Computed values

## Y₂Sc₂Cu₄O₄TeSe₃ in #107
MS0 results
remark: doubtful: it includes the strain energy of another functional's geometry
enthalpy of mixing ΔH_mix from the P4mm end members YScCu₂O₂Se₂ and YScCu₂O₂Te₂: -0.279 meV atom⁻¹

## YScCu2O2TeSe in Imm2
r²SCAN results
enthalpy of mixing ΔH_mix from the P4mm end members YScCu₂O₂Se₂ and YScCu₂O₂Te₂: 9.315 meV atom⁻¹